{"compound": "Si2Cl6 on the 2×1 Si(100) surface, each dimer half NH2- and half H-terminated, with the NH2 ends all on one side of the row", "system": "coverage 0.85 per nm², intact", "method": "ωB97M-V//r2SCAN+rVV10", "remark": "not checked against measurements", "adsorption energy (negative if bound) [eV]": -0.75}
{"compound": "the reaction Al(C2H5)3I* → Al(C2H5)2I* + C2H5* on Al-terminated γ-TiAl(110)", "method": "optB88-vdW//rev-vdW-DF2", "remark": "the same calculation in rev-vdW-DF2 missed its lab check", "Ea from the adsorbed reactant [eV]": 0.49}
{"compound": "gaseous CHF=CF", "system": "name: 1,2-difluorovinyl radical", "method": "ωB97X-D3(BJ)", "minimum Hirshfeld charge on a single F atom [e]": -0.08, "highest net charge on an individual fluorine atom from Hirshfeld population analysis [e]": -0.02, "stockholder (Hirshfeld) charge on the C atom that carries no H [e]": 0.03, "Hirshfeld group charge of CH [e]": 0.07, "min. Hirshfeld spin on one F atom": 0.03, "max. Hirshfeld spin on any one F atom": 0.15}
{"compound": "amorphous oxide with a metal composition of In:Ga:Zn = 2:1:1", "system": "O atom (neighbours Ga at 1.88 Å (which has 4 O), Ga at 2.02 Å (5 O), In at 2.15 Å (6 O), In at 2.40 Å (6 O); 2.6 Å from the defect) at an O vacancy (charge +2; the missing O was bonded to 2 Ga and 1 Zn; nearest metals Zn at 2.0 Å, Ga at 2.2 Å, Ga at 2.3 Å, Ga at 2.5 Å and Ga at 3.3 Å), 1 eV broadening, energy scale calibrated to ZnO's measured peak", "method": "LAK with a full core hole on r2SCAN geometries", "remark": "not checked against measurements; a learned potential made the glass", "O K-edge XAS peak cross-section (1st of 4 peaks) [Mb]": 0.93, "oxygen K-edge photoabsorption cross section at peak 2 of 4 [Mb]": 0.57, "absolute height of the 3rd of 4 oxygen K-edge absorption peaks [Mb]": 0.76, "photoabsorption cross-section σ at O K-edge peak 4 of 4 [Mb]": 0.42}
{"compound": "MoS2 monolayer", "system": "one impact of a neutral 25 eV Xe atom, incident along the normal, on a line that passes 1.44 Å from S at the top and 1.89 Å from S at the top, slab at 0 K, depths below the host's highest atom, negative above it", "method": "r2SCAN molecular dynamics", "remark": "one trajectory, not a mean", "distance from the projectile to the nearest atom at 65.5 fs [Å]": 2.30, "distance from the projectile to the nearest atom at 108 fs [Å]": 2.59, "distance from the projectile to the nearest atom at 184.4 fs [Å]": 2.71, "distance from the projectile to the nearest atom at 205.6 fs [Å]": 3.02, "distance from the projectile to the nearest atom at 226.4 fs [Å]": 3.32, "distance from the projectile to the nearest atom at 265.9 fs [Å]": 4.55}
{"compound": "NiSi", "space_group": "Pnma", "system": "Co on Ni's site", "method": "RPBE on r2SCAN geometries", "remark": "not checked against measurements", "solution energy of Co relative to bulk Co and bulk Ni [eV]": -0.17}
{"compound": "amorphous oxide with a metal composition of In:Ga:Zn = 2:1:2", "system": "O atom (neighbours Ga at 1.88 Å (which has 3 O), In at 2.17 Å (5 O), In at 2.18 Å (6 O), Zn at 2.44 Å (6 O); 3.19 Å from the defect) at an O vacancy holding one H (charge 0; as H on metal; the missing O was bonded to 3 In and 1 Ga; nearest metals Ga at 1.8 Å, In at 2.4 Å, In at 2.5 Å, In at 2.6 Å and Ga at 3.4 Å)", "method": "LAK on r2SCAN geometries", "remark": "not checked against measurements; a learned potential made the glass; it may ionize in a larger cell; this form is never the stable one in HSE06", "contact hyperfine parameter for O-17 [MHz]": -52.8, "principal ¹⁷O hyperfine coupling constant of smallest magnitude [MHz]": -41.7, "intermediate-magnitude principal value of the ¹⁷O hyperfine tensor [MHz]": -41.9, "¹⁷O hyperfine tensor eigenvalue of greatest magnitude [MHz]": -74.9}
{"compound": "the gas-phase dissociation Ta(allyl)Cl4 → TaCl4 + allyl", "method": "PBE0-D3(BJ)//ωB97X-D3(BJ)", "remark": "not checked against measurements", "0 K bond dissociation energy [eV]": 1.84}